Formula & Space group & Method & Cell volume per atom [Å^3/atom] \\
\hline
rhombohedral Ag$_{6}$CuF$_{12}$ & R$\bar{3}$ & r2SCAN & 14.2 \\